VRb$_{2}$F$_{4}$ (I4/mmm), +1% biaxial strain in the (001) plane by r2SCAN+D3(BJ) => largest atomic spin magnetic moment 2.409 Bohr magnetons, elastic strain energy 1.316 meV per atom, average in-plane stress (tensile positive) 1.225 GPa
Rb3AgO2 (Ibam) by vdW-DF-cx => formation enthalpy -1.08 eV/atom
K4SeSO6 (P3m1), -3% biaxial strain in the (0001) plane by PBEsol => elastic strain energy 6.263 meV per atom, average in-plane stress (tensile positive) -1.837 GPa
Au$_{2}$InSb (Pm), +1.5% uniaxial strain along [010], other dimensions held by MACE-MPA-0 (machine-learned potential) => lowest Γ-point phonon frequency excluding acoustic modes (imaginary reported as negative) 29.34 cm-1